Calculated properties

- hydroxylated rutile SnO2(110), with 4.7 terminal OH and 4.7 bridging OH per nm², full inhibitor layer of (dimethylamino)trimethylsilane (bound by SiMe3(NMe2) + H* → SiC3H9* + C2H7N), 1.29 nm² cell, 2.3 molecules per nm²: r2SCAN+rVV10 (remark: this layer may not form) mean length of the Si-O bonds to the surface 1.66 Å, mean Bader charge of a molecule's largest adsorbed fragment 0.85 e, change in the cell's dipole moment from the uninhibited surface (positive if its positive end points outward) 0.13 e Å